LDA run on cubic RuCaO3 (Pm-3m), on the lattice of CaSnO3 finished: density of states N(E) averaged over approximately EF ± 0.2 eV = 0.706 states/eV per atom, spin polarisation of the electronic states near the Fermi level = 14.61 %, largest single-site spin moment (m_max) = 1.018 μ_B
PBEsol run on alpha-Co (P63/mmc) (remark: doubtful) finished: density of states N(E) averaged over approximately EF ± 0.2 eV = 0.847 states/eV per atom
PBE run on CoMoSi4 (Cmmm) finished: density of states N(E) averaged over approximately EF ± 0.2 eV = 0.586 states/eV per atom, spin polarisation of the electronic states near the Fermi level = -3.47 %, largest single-site spin moment (m_max) = 0.706 μ_B
PBEsol run on monoclinic MoTiS4 (P2/m) finished: density of states N(E) averaged over approximately EF ± 0.2 eV = 0.542 states/eV per atom
LDA run on ZrHfSi2 (Pmmm) finished: density of states N(E) averaged over approximately EF ± 0.2 eV = 0.446 states/eV per atom, avg. Fermi velocity vF = 4.389 10⁵ m/s
PBEsol run on triclinic Pt8MoHf (P-1), +2.4% uniaxial strain along [001] finished: density of states N(E) averaged over approximately EF ± 0.2 eV = 1.036 states/eV per atom, E(ε) − E(0) = 7.233 meV per atom, uniaxial stress σ (positive in tension) = 6.125 GPa
PBE run on hexagonal IrMn3 (P63/mmc), -2.25% uniaxial strain along [1-100], other dimensions held finished: density of states N(E) averaged over approximately EF ± 0.2 eV = 1.093 states/eV per atom, E(ε) − E(0) = 9.660 meV per atom, uniaxial stress σ (positive in tension) = -12.12 GPa
PBE+D3(BJ) run on hexagonal SbVBi2I2 (P-6m2), on the lattice of SbTaBi2I2 finished: density of states N(E) averaged over approximately EF ± 0.2 eV = 0.844 states/eV per atom, spin polarisation of the electronic states near the Fermi level = 3.61 %, largest single-site spin moment (m_max) = 1.934 μ_B
LDA run on NbMoO4 (Cmmm) finished: density of states N(E) averaged over approximately EF ± 0.2 eV = 0.574 states/eV per atom
vdW-DF-cx run on trigonal CrMoW2N4 (P-3m1), -2% uniaxial strain along [0001] (remark: doubtful: the average over energy may be far from the value at the Fermi level itself, and can even change the other way) finished: density of states N(E) averaged over approximately EF ± 0.2 eV = 0.453 states/eV per atom
PW91 run on hcp Fe, +3% uniaxial strain along [11-20], other dimensions held (remark: doubtful) finished: density of states N(E) averaged over approximately EF ± 0.2 eV = 1.335 states/eV per atom, avg. Fermi velocity vF = 3.416 10⁵ m/s, E(ε) − E(0) = 14.52 meV per atom, uniaxial stress σ (positive in tension) = 13.83 GPa
PBE run on tetragonal PtFe4 (I4/mmm) finished: density of states N(E) averaged over approximately EF ± 0.2 eV = 0.939 states/eV per atom, spin polarisation of the electronic states near the Fermi level = -64.24 %, largest single-site spin moment (m_max) = 2.818 μ_B
LDA run on hexagonal AlHf (P-6m2), on the lattice of TiAl finished: density of states N(E) averaged over approximately EF ± 0.2 eV = 0.949 states/eV per atom, avg. Fermi velocity vF = 4.154 10⁵ m/s
PBEsol run on monoclinic WTa2CN2 (Pm), +3.6% uniaxial strain along [001] finished: density of states N(E) averaged over approximately EF ± 0.2 eV = 0.151 states/eV per atom
PW91 run on TiNb2Si6 (C222) finished: density of states N(E) averaged over approximately EF ± 0.2 eV = 0.264 states/eV per atom
LDA run on rhombohedral Cu2Ni2Co (R3m), at 5 GPa finished: density of states N(E) averaged over approximately EF ± 0.2 eV = 0.951 states/eV per atom, spin polarisation of the electronic states near the Fermi level = -50.58 %, largest single-site spin moment (m_max) = 1.455 μ_B